According to GGA-PBEsol, SrHfS3 (space group P4mm) has a density of 4.960 g/cm³, a mean distance to the nearest neighbour of 2.563 Å, a lattice constant a of 4.920 Å, a lattice constant c of 5.010 Å and a mean distance from the S site to its 2 nearest neighbours of 2.484 Å.
According to GGA-PBE, cubic AuBr6InRb2 (space group Fm-3m, no. 225) has a density of 4.662 g/cm³, a mean distance to the nearest neighbour of 2.999 Å, a lattice constant a of 11.11 Å and a mean distance from the Br site to its 2 nearest neighbours of 2.777 Å.
At the r²SCAN level, orthorhombic NbO8Zr3 (space group Pmmm, no. 47) shows a density of 6.333 g/cm³, a mean distance to the nearest neighbour of 2.180 Å, a lattice constant a of 3.583 Å, a lattice constant b of 5.049 Å, a lattice constant c of 7.169 Å and a mean distance from the Nb site to its 8 nearest neighbours of 2.169 Å.
At the PBE+D3(BJ) level, trigonal Hf2S3Se (space group P3m1, no. 156) shows a density of 6.510 g/cm³, a mean distance to the nearest neighbour of 2.563 Å, a lattice constant a of 3.637 Å and a mean distance from the Hf site to its 6 nearest neighbours of 2.575 Å.
At the GGA-PBE level, Cd3BeSe2Te2 (space group P3m1) shows a density of 5.375 g/cm³, a mean distance to the nearest neighbour of 2.601 Å, a lattice constant a of 4.334 Å, a lattice constant c of 14.42 Å and a mean distance from the Be site to its 4 nearest neighbours of 2.564 Å.
In experiments on NZr (fcc, Fm-3m), the density is 7.35 g/cm³. At the GGA-PBEsol level, hexagonal NZr (space group P63/mmc, no. 194) shows a density of 7.112 g/cm³, a mean distance to the nearest neighbour of 2.311 Å, a lattice constant a of 3.170 Å, a lattice constant c of 5.648 Å and a mean distance from the Zr site to its 6 nearest neighbours of 2.311 Å.
According to rev-vdW-DF2, hexagonal S2SnZn (space group P-6m2, no. 187) has a density of 3.690 g/cm³, a mean distance to the nearest neighbour of 2.428 Å, a lattice constant a of 3.840 Å, a lattice constant c of 17.49 Å and a mean distance from the Sn site to its 3 nearest neighbours of 2.637 Å.
When Ga2MnS4 (α, C2/c) is measured, the density is 3.6 g/cm³ (X-ray density). According to GGA-PBEsol, tetragonal Ga2MnS4 (space group I-4, no. 82) (antiferromagnetic order between adjacent (110) planes) has a density of 3.614 g/cm³ and a mean distance to the nearest neighbour of 2.314 Å.
At the r²SCAN level, TaNbP2 (space group P3m1) shows a density of 8.662 g/cm³, a mean distance to the nearest neighbour of 2.530 Å, a lattice constant a of 3.386 Å, a lattice constant c of 19.45 Å and a mean distance from the P site to its 6 nearest neighbours of 2.540 Å.
At the GGA-PBEsol level, Au2CoSn (space group Fm-3m) (remark: not the ground state) shows a density of 14.25 g/cm³, a mean distance to the nearest neighbour of 2.786 Å, a lattice constant a of 6.435 Å and a mean distance from the Co site to its 8 nearest neighbours of 2.786 Å.
At the GGA-PBE level, CaVS3 (space group P4mm) (spins alternating (100) planes) shows a density of 2.888 g/cm³ and a mean distance to the nearest neighbour of 2.407 Å.
According to GGA-PBE, VFe2Al (space group Fm-3m) (+2% biaxial strain in the (110) plane) has a density of 6.556 g/cm³, a mean distance to the nearest neighbour of 2.470 Å, a shortest distance from Fe to its first shell of neighbours of 2.467 Å, a longest distance from Fe to its first shell of neighbours of 2.531 Å and a strain normal to the (110) plane of -1.267 %.
At the GGA-PBEsol level, trigonal Co2PtRh (space group P3m1, no. 156) shows a density of 13.55 g/cm³, a mean distance to the nearest neighbour of 2.536 Å, a lattice constant a of 2.644 Å, a lattice constant c of 16.83 Å and a mean distance from the Co site to its 12 nearest neighbours of 2.579 Å.
At the LDA level, cubic La2O6RuSb (space group Fm-3m, no. 225) shows a density of 7.758 g/cm³, a mean distance to the nearest neighbour of 2.159 Å, a lattice constant a of 7.994 Å and a mean distance from the Sb site to its 6 nearest neighbours of 1.990 Å.
At the PBE+D3(BJ) level, trigonal CdCu2GeO4 (space group P-3m1, no. 164) shows a density of 6.702 g/cm³, a mean distance to the nearest neighbour of 2.074 Å, a lattice constant a of 3.070 Å and a lattice constant c of 11.42 Å.
According to r²SCAN, Ca2HgH6 (space group I4/mmm) has a density of 4.650 g/cm³, a mean distance to the nearest neighbour of 2.083 Å, a lattice constant a of 4.030 Å, a lattice constant c of 12.61 Å and a mean distance from the Ca site to its 4 nearest neighbours of 2.315 Å.
At the GGA-PBE level, monoclinic BaMgTe4 (space group P21/c, no. 14) shows a density of 5.092 g/cm³, a mean distance to the nearest neighbour of 2.965 Å, a lattice constant a of 8.075 Å, a lattice constant b of 7.369 Å, a lattice constant c of 7.458 Å and a β of the conventional cell of 99.03 °.
As measured, unstrained BaTiO3 (cubic perovskite, Pm-3m) has a density of 6 g/cm³ (approximate). According to GGA-PBE, cubic BaTiO3 (space group Pm-3m) (+1% biaxial strain in the (001) plane) has a density of 5.883 g/cm³, a mean distance to the nearest neighbour of 2.180 Å, a shortest distance from Ba to its first shell of neighbours of 2.847 Å, a longest distance from Ba to its first shell of neighbours of 2.871 Å and a strain normal to the (001) plane of -0.709 %.
At the GGA-PBEsol level, monoclinic As4BGaY2 (space group Pm, no. 6) shows a density of 5.319 g/cm³, a mean distance to the nearest neighbour of 2.368 Å, a lattice constant a of 5.703 Å, a lattice constant b of 3.817 Å, a lattice constant c of 8.004 Å and a β of the conventional cell of 91.25 °.
In the lab, BeCl2 (α) shows a density of 1.9 g/cm³. At the PBE+D3(BJ) level, cubic BeCl2 (space group Fm-3m, no. 225) shows a density of 2.547 g/cm³, a mean distance to the nearest neighbour of 2.567 Å, a lattice constant a of 5.929 Å and a shortest distance from Be to another atom of 2.567 Å.
In the lab, CdS (wurtzite, zincblende) shows a density of 4.82 g/cm³ (300 K). At the GGA-PBE level, CdS (space group P63mc) shows a density of 4.609 g/cm³, a mean distance to the nearest neighbour of 2.566 Å, a lattice constant a of 4.192 Å, a lattice constant c of 27.36 Å and a mean distance from the Cd site to its 4 nearest neighbours of 2.566 Å.
At the GGA-PBEsol level, cubic Hg2SrTl (space group Fm-3m, no. 225) shows a density of 10.79 g/cm³, a mean distance to the nearest neighbour of 3.260 Å, a lattice constant a of 7.528 Å and a mean distance from the Tl site to its 8 nearest neighbours of 3.260 Å.
According to GGA-PBEsol, tetragonal MoN2Nb (space group P4/mmm, no. 123) has a density of 8.852 g/cm³, a mean distance to the nearest neighbour of 2.166 Å, a lattice constant a of 3.064 Å, a lattice constant c of 4.332 Å and a mean distance from the Mo site to its 6 nearest neighbours of 2.167 Å.
At the r²SCAN level, rhombohedral AsK6NbSe8 (space group R3, no. 146) shows a density of 3.348 g/cm³, a mean distance to the nearest neighbour of 2.717 Å, a lattice constant a of 11.65 Å, a lattice constant c of 13.10 Å and a mean distance from the As site to its 4 nearest neighbours of 2.344 Å.
In experiments on S2Zr (phase not stated), the density is 3.87 g/cm³ (hexagonal). At the r²SCAN level, cubic S2Zr (space group Fm-3m, no. 225) shows a density of 4.216 g/cm³, a mean distance to the nearest neighbour of 2.708 Å, a lattice constant a of 6.255 Å and a shortest distance from Zr to another atom of 2.708 Å.
According to r²SCAN, double perovskite AgCs2F6In (space group Fm-3m, no. 225) has a density of 5.387 g/cm³, a mean distance to the nearest neighbour of 2.346 Å, a lattice constant a of 9.057 Å and a mean distance from the F site to its 2 nearest neighbours of 2.264 Å.
At the GGA-PBE level, rhombohedral C2CdO6Zn (space group R-3, no. 148) shows a density of 4.547 g/cm³, a mean distance to the nearest neighbour of 1.488 Å, a lattice constant a of 4.858 Å, a lattice constant c of 15.96 Å and a mean distance from the Zn site to its 6 nearest neighbours of 2.138 Å.
At the r²SCAN level, cubic In3Li (space group Pm-3m, no. 221) shows a density of 6.375 g/cm³, a mean distance to the nearest neighbour of 3.187 Å, a lattice constant a of 4.507 Å and a mean distance from the In site to its 12 nearest neighbours of 3.187 Å.
According to r²SCAN, tetragonal Ge4SSe3 (space group P4/mmm, no. 123) has a density of 5.394 g/cm³, a mean distance to the nearest neighbour of 2.745 Å, a lattice constant a of 3.937 Å, a lattice constant c of 11.11 Å and a mean distance from the Ge site to its 6 nearest neighbours of 2.782 Å.
According to GGA-PBEsol, orthorhombic Cd7Pd (space group Pmm2, no. 25) has a density of 9.610 g/cm³, a mean distance to the nearest neighbour of 2.913 Å, a lattice constant a of 3.086 Å, a lattice constant b of 4.692 Å, a lattice constant c of 10.66 Å and a mean distance from the Cd site to its 12 nearest neighbours of 3.028 Å.
According to GGA-PBE, tetragonal NbO8ScSi2 (space group I-4m2, no. 119) has a density of 4.184 g/cm³, a mean distance to the nearest neighbour of 1.714 Å, a lattice constant a of 6.549 Å, a lattice constant c of 5.959 Å and a mean distance from the Sc site to its 8 nearest neighbours of 2.212 Å.
At the rev-vdW-DF2 level, monoclinic Cd2I3P3Si2 (space group Cm, no. 8) shows a density of 5.003 g/cm³, a mean distance to the nearest neighbour of 2.596 Å, a lattice constant a of 20.84 Å, a lattice constant b of 3.736 Å, a lattice constant c of 6.565 Å and a β of the conventional cell of 101.5 °.